r2SCAN run on Sr3Sc(BO3)3 (R-3) finished: splitting of the top two valence bands = 0.00 eV
r2SCAN shifted to the HSE06 gap run on monoclinic GaPO4·H2O (C2/c, No. 15) finished: direct absorption onset at α = 1 μm⁻¹ = 7.56 eV, calculated absorption onset relative to the band gap = 1.17 eV, direct absorption onset at α = 10 μm⁻¹ = 8.14 eV, direct absorption coefficient at 589 nm = 0.00 per μm, limiting efficiency of a 0.5-micrometre-thick solar cell based on the direct absorption spectrum = 0.0 %
HSE06 run on triclinic EuNpP2O8 (P-1, No. 2) finished: calculated minimum direct band gap = 0.17 eV
r2SCAN run on orthorhombic Sn7Cu2Ba3 (Cmmm, No. 65) finished: interband ε_2 at 0.5 eV = 87, interband ε_2 at 0.75 eV = 55, interband ε_2 at 1 eV = 36, interband ε_2 at 1.25 eV = 29, interband ε_2 at 1.5 eV = 23, interband ε_2 at 2 eV = 16
r2SCAN run on tetragonal Ga5PtLa (P4/mmm, No. 123) finished: calculated band-gap energy = 0.00 eV
r2SCAN run on tetragonal AlAg2BS4 (I-4, No. 82) finished: bandgap pressure coefficient α_P = 51.9 meV/GPa, calculated slope of E_g versus the natural logarithm of volume = -4.31 eV, calculated rate of change of the minimum vertical gap with the natural logarithm of volume = -4.05 eV, inverse volume compressibility = 82.9 GPa
r2SCAN+rVV10 shifted to the HSE06 gap run on orthorhombic GaTl2Br3 (Immm, No. 71) finished: calculated absorption onset relative to the band gap = 0.11 eV, direct absorption onset at α = 10 μm⁻¹ = 3.45 eV, direct absorption coefficient at 589 nm = 0.00 per μm, limiting efficiency of a 0.5-micrometre-thick solar cell based on the direct absorption spectrum = 12.9 %
r2SCAN+rVV10 run on C12H13NO4 (P-1) finished: conduction-band effective mass at 27° from the a axis = 1.4 m_0, effective mass of electrons at an angle of 17° to [10−1] = 2.3 m_0, m_e* at 4° from the (010) plane normal = 12 m_0
r2SCAN with spin–orbit coupling run on orthorhombic SiAsSe (Pnna, No. 52) finished: r2SCAN E_g w/ SOC = 2.30 eV
r2SCAN+U run on monoclinic FeNbO4 (P2/c) finished: calculated rate of change of the minimum vertical gap with the natural logarithm of volume = -0.57 eV, d ln μ/d ln V of the magnetic moment μ = 0.06, inverse volume compressibility = 200 GPa
HSE06 run on spinel MnO2 finished: calculated band-gap energy = 3.12 eV; vs expt.: MnO2 (phase not stated): band gap = 0.25 eV
r2SCAN+U run on monoclinic Cr2FeCsO8 (C2/m, No. 12) finished: ΔE_f = -1.82 eV atom⁻¹